Simulation summary

Crystal & Space group & Method & Mean distance from the Sc site to its 5 nearest neighbours [Å] \\
\hline
SrScS2Cl & C2/m & r²SCAN & 2.581 \\